First-principles data

Within SevenNet-l3i5 (machine-learned potential), Ta8Nb3 in C2/m is found to have a lowest optical phonon frequency at Γ (imaginary shown as negative) of 64.39 1/cm.
Al5NiCo4 in P4/mmm was studied in EAM (force field), where its lowest optical phonon frequency at Γ (imaginary shown as negative) equals 78.59 1/cm.
La3Si2 in P4/mbm (cell parameters taken from Pu3Si2) was studied in PBEsol, where its lowest optical phonon frequency at Γ (imaginary shown as negative) equals -81.59 1/cm.
CoFe2La6Ba3 in P-31m was studied in PBEsol, where its lowest optical phonon frequency at Γ (imaginary shown as negative) equals -62.43 1/cm.